First-principles data

Within transition-state theory on RPBE//r2SCAN+rVV10, the etch step (*Si)(*SiH)Si(OH)2 + H2O(g) + H2O(g) → (*Si)Si(OH)3 + *SiH2 + H2O(g) (H2O breaking the Si-Si chain bond, with a second H2O as the proton's relay; once the site has reacted with 1 H2O) on Si(110):H (1 H per top Si) (1.25 nm² surface cell) (remark: r2SCAN+rVV10 missed its lab check on barriers) is found to have a log10 of the rate constant in s⁻¹ for reaction from the adsorbed state at 25 °C of -26.2, a log10 of the rate constant in s⁻¹ for reaction from the adsorbed state at 250 °C of -10.2 and a log10 of the rate constant in s⁻¹ for reaction from the adsorbed state at 600 °C of -1.7.

Within transition-state theory on HSE06-D3(BJ)//r2SCAN+rVV10, the reaction O-H* + Ge(OEt)4 → O-Ge(OEt)3* + EtOH (first ligand exchange) on α-cristobalite SiO2(101) slab with 4.9 single Si–OH groups per square nanometer of surface (1.63 nm² supercell) (remark: r2SCAN+rVV10 missed its lab check on barriers) is found to have a log10 of the rate constant (s⁻¹) for reaction from the adsorbed state at 100 °C of -0.1, a log10 of the rate constant (s⁻¹) for reaction from the adsorbed state at 200 °C of 2.5, a log10 of the rate constant (s⁻¹) for reaction from the adsorbed state at 300 °C of 4.1 and a log10 of the rate constant (s⁻¹) for reaction from the adsorbed state at 400 °C of 5.3.

The etch step *Pd + *Cl → PdCl(g) (the Pd is an adatom, and takes Cl from the terrace) on Pd(111) at a terrace loading of 1.0 Cl/nm² (1.05 nm² surface cell) was studied in transition-state theory on r2SCAN+rVV10 (remark: not checked against measurements; r2SCAN+rVV10's magnetism here may be an artefact; the products lie above the transition state; the saddle may be that of another motion), where its log10[k(25 °C)/s⁻¹] for crossing the barrier equals 10.3, its log10[k(250 °C)/s⁻¹] for crossing the barrier equals 11.2 and its log10[k(600 °C)/s⁻¹] for crossing the barrier equals 11.6.

The reaction C2H5* + H* → C2H6(g) (recombinative desorption) at two bonded surface atoms (In-C2H5 and P-H) on otherwise clean InP(110) surface (1.47 nm² surface cell) was studied in transition-state theory on RPBE//r2SCAN+rVV10 (remark: r2SCAN+rVV10 missed its lab check on barriers; a higher saddle may lie on the way), where its lg(k/s⁻¹) at 400 °C equals 0.8, its lg(k/s⁻¹) at 550 °C equals 3.0 and its lg(k/s⁻¹) at 700 °C equals 4.6.